## Ag4Mg [C2/m, No. 12]
r2SCAN meta-GGA results
shear modulus: 28.0 GPa
Young's modulus: 75.9 GPa
Poisson ratio: 0.36
density: 8.64 g/cm³
hydrostatic bulk modulus: 88.8 GPa
universal anisotropy index: 2.6

## FeAlTeO6 [P-31c]
r2SCAN+U shifted to the HSE06 gap results
refractive index at 589 nm (across c): 2.10
refractive index at 589 nm (along c): 2.09